SCAN gives HfTiN2 in P4/mmm (at 6 GPa) a DOS within ~0.2 eV of E<sub>F</sub> of 0.378 states/eV per atom and an average v<sub>F</sub> of 7.926 10⁵ m/s.
MS2 gives NiAs-type CrTe in P63/mmc a DOS within ~0.2 eV of E<sub>F</sub> of 0.597 states/eV per atom, a spin polarisation near the Fermi level of 40.88 % and a largest local spin magnetic moment μ<sub>spin</sub> of 3.532 μB. Measurements on CrTe (P63/mmc) find an ordered moment of 2.45 μB (NiAs type, for Cr).
PBEsol gives ordered PtGe<sub>0.5</sub>Si<sub>0.5</sub> in No. 26 ((001)-plane biaxial strain: +1.5%) a DOS within ~0.2 eV of E<sub>F</sub> of 0.264 states/eV per atom.
PBE predicts that BeAu2 in I4/mmm has a DOS within ~0.2 eV of E<sub>F</sub> of 0.248 states/eV per atom and an average v<sub>F</sub> of 11.00 10⁵ m/s.